First-principles data

trigonal MgSn₂Se₃ [P3̄m1] / DFT-PBEsol / average volume per atom 24.6 Å^3/atom
tetragonal V₅Mo₃ [P4/mmm] / MACE-MPA-0 (machine-learned potential) / average volume per atom 14.3 Å^3/atom
Zn5S4Se [R3m] / PBEsol+D3 / average volume per atom 19.7 Å^3/atom
orthorhombic AsNO [I2₁2₁2₁] / DFT (LDA) / average volume per atom 14.5 Å^3/atom